Computed values

Formula, Symmetry, System, Functional, Remark, E_f [eV]
IrAg8, "I4/mmm, no. 139", "neutral silver vacancy defect (next to 10 Ag and 2 Ir), Ir-rich case, periodic cell with 27 atoms", r²SCAN, -, 1.35
Ca2MgPt4Sn3, "P-4m2, no. 115", "neutral interstitial tin, 30-atom cell, chemical potentials of the pure elements", PBEsol, -, 1.65
Sc2InS4, "I41/amd, no. 141", "neutral indium vacancy defect, 28-atom cell, chemical potentials of the pure elements", r²SCAN, -, -0.67
MgNiSi, "P4/nmm, no. 129", "neutral nickel-on-magnesium antisite defect, 48-atom cell, chemical potentials of the pure elements", optB86b-vdW, doubtful: it includes the strain energy of another functional's geometry, 0.82